Calculated properties

B2Al8P2Sb7As (Pm)
functional: DFT-LDA
remark: doubtful: it includes the strain energy of another functional's geometry
enthalpy of mixing ΔH_mix from the R3m end members BAl4PSb4 and BAl4PAs4: -6.186 meV per atom